Simulation summary

Task: estimate the r2SCAN meta-GGA result for AgSnF$_6$ (space group P$\bar{1}$).
Answer: D(E) averaged from about 0.2 eV below to about 0.2 eV above E$_F$ 0.610 states/eV per atom

Q: What does optB88-vdW give for cubic ScN (-3% (110) biaxial strain)?
A: The D(E) averaged from about 0.2 eV below to about 0.2 eV above E$_F$ is 0.026 states/eV per atom, the strain energy is 31.73 meV per atom and the average of the two in-plane principal stresses (tension taken as positive) is -15.50 GPa.

Q: What does WC give for ScNi2 (space group Fd-3m)?
A: The D(E) averaged from about 0.2 eV below to about 0.2 eV above E$_F$ is 0.739 states/eV per atom.

Q: What does r2SCAN+rVV10 give for TaAuAl (space group P$\bar{6}$2m)?
A: The D(E) averaged from about 0.2 eV below to about 0.2 eV above E$_F$ is 0.590 states/eV per atom.

Q: What does GGA-PBEsol give for cubic BaNbO$_3$ (under 15 GPa pressure)?
A: The D(E) averaged from about 0.2 eV below to about 0.2 eV above E$_F$ is 0.220 states/eV per atom, the shear modulus (VRH average) is 114.8 GPa, the VRH-averaged elastic modulus E is 299.1 GPa, the stiffness matrix element C11 is 476.4 GPa, the stiffness matrix element C12 is 141.5 GPa and the stiffness matrix element C44 is 88.73 GPa.

Q: What does GGA-PBEsol give for A15 V$_3$Si (ε_[111] = +0.8%, uniaxial)?
A: The D(E) averaged from about 0.2 eV below to about 0.2 eV above E$_F$ is 1.530 states/eV per atom, the strain energy is 0.219 meV per atom and the σ (uniaxial, tension positive) is 1.174 GPa.

Q: What does r2SCAN+D3(BJ) give for La2TiNbGe2 (space group P-4m2) (on the lattice of Y2TiNbGe2)?
A: The D(E) averaged from about 0.2 eV below to about 0.2 eV above E$_F$ is 0.733 states/eV per atom.

Q: What does HSE06 hybrid DFT give for TaNi$_2$B$_4$ (space group Immm)?
A: The D(E) averaged from about 0.2 eV below to about 0.2 eV above E$_F$ is 0.244 states/eV per atom.

Q: What does HSE06 hybrid DFT give for Ga$_3$AsBi$_2$ (space group P3m1) (lattice parameters set to Ga$_3$AsSb$_2$ values)?
A: The D(E) averaged from about 0.2 eV below to about 0.2 eV above E$_F$ is 0.038 states/eV per atom.

Task: estimate the r2SCAN meta-GGA result for LaLuSbTe (space group R3m).
Answer: D(E) averaged from about 0.2 eV below to about 0.2 eV above E$_F$ 0.409 states/eV per atom, average band velocity magnitude at E$_F$ 6.322 10⁵ m/s, ħω_p (directional average) 4.081 eV, ab-plane unscreened plasma frequency 4.003 eV, free-carrier plasma energy in the c direction 4.233 eV and ρ$_{0λ}$ averaged over transport directions 20.79 10⁻¹⁶ Ω m²

Q: What does r2SCAN meta-GGA give for BaLaZr$_2$O$_5$ (space group P4/mmm) (lattice parameters set to BaLaTi$_2$O$_5$ values)?
A: The D(E) averaged from about 0.2 eV below to about 0.2 eV above E$_F$ is 0.158 states/eV per atom.

Task: estimate the optB88-vdW result for CoNi$_2$ (space group I4/mmm) (-1% (001) biaxial strain).
Answer: D(E) averaged from about 0.2 eV below to about 0.2 eV above E$_F$ 1.014 states/eV per atom, average band velocity magnitude at E$_F$ 3.335 10⁵ m/s, spin polarization P close to the Fermi level -70.18 %, largest local magnetic moment (spin contribution) 1.688 μB, strain energy 2.007 meV per atom and average of the two in-plane principal stresses (tension taken as positive) -3.048 GPa

Q: What does optB88-vdW give for HfTe$_2$ (space group P$\bar{3}$m1) (under 1 GPa pressure)?
A: The D(E) averaged from about 0.2 eV below to about 0.2 eV above E$_F$ is 0.199 states/eV per atom and the average band velocity magnitude at E$_F$ is 3.730 10⁵ m/s.

Q: What does vdW-DF3-opt2 give for NiSi (space group Pmmn) (shear strain of +3.38% between the [001] and [010] directions)?
A: The D(E) averaged from about 0.2 eV below to about 0.2 eV above E$_F$ is 0.279 states/eV per atom and the average band velocity magnitude at E$_F$ is 5.857 10⁵ m/s.

Q: What does r2SCAN+SOC give for BaZn4Si3 (space group P4/mmm)?
A: The D(E) averaged from about 0.2 eV below to about 0.2 eV above E$_F$ is 0.209 states/eV per atom.

Task: estimate the GGA-PBEsol result for TiRu3 (space group Pm-3m) (on the lattice of TiCo3).
Answer: D(E) averaged from about 0.2 eV below to about 0.2 eV above E$_F$ 0.800 states/eV per atom and average band velocity magnitude at E$_F$ 5.982 10⁵ m/s

Q: What does HSEsol give for TiPtSi (space group P6$_3$mc) (lattice parameters set to TiCoSi values)?
A: The D(E) averaged from about 0.2 eV below to about 0.2 eV above E$_F$ is 0.259 states/eV per atom.

Task: estimate the HSE03 result for Ir$_2$CdAl (space group P4/mmm) (lattice parameters set to Ir$_2$ZnAl values).
Answer: D(E) averaged from about 0.2 eV below to about 0.2 eV above E$_F$ 0.203 states/eV per atom

Q: What does TM give for CrHfWN$_3$ (space group P3m1)?
A: The D(E) averaged from about 0.2 eV below to about 0.2 eV above E$_F$ is 0.466 states/eV per atom.

Q: What does BEEF-vdW give for BaCuSn3 (space group I4mm) (+1% biaxial strain in the (100) plane, other dimensions held)?
A: The D(E) averaged from about 0.2 eV below to about 0.2 eV above E$_F$ is 0.313 states/eV per atom, the strain energy is 1.423 meV per atom and the average of the two in-plane principal stresses (tension taken as positive) is 0.857 GPa.

Task: estimate the WC result for BaAu$_2$Cu$_3$ (space group P6/mmm).
Answer: D(E) averaged from about 0.2 eV below to about 0.2 eV above E$_F$ 0.401 states/eV per atom

Task: estimate the GGA-PBEsol result for Ca$_2$Zn$_3$Si (space group R$\bar{3}$m).
Answer: D(E) averaged from about 0.2 eV below to about 0.2 eV above E$_F$ 0.435 states/eV per atom, shear modulus (VRH average) 39.92 GPa, VRH-averaged elastic modulus E 98.51 GPa, stiffness matrix element C11 119.7 GPa, stiffness matrix element C12 35.94 GPa and stiffness matrix element C13 36.53 GPa

Q: What does DFT-LDA give for Ti2Ru3Ni (space group R-3m)?
A: The D(E) averaged from about 0.2 eV below to about 0.2 eV above E$_F$ is 1.163 states/eV per atom.

Task: estimate the HSE06+D3(BJ) result for ordered TiS$_{0.5}$Se$_{1.5}$ (space group Pm) (ε_[100] = -3%, uniaxial).
Answer: D(E) averaged from about 0.2 eV below to about 0.2 eV above E$_F$ 0.111 states/eV per atom, strain energy 3.659 meV per atom and σ (uniaxial, tension positive) -2.065 GPa